Calculated properties

At the hybrid DFT (HSE06) level, tetragonal BiAcTe (space group I4/mmm) shows a computed energy gap of 0.00 eV.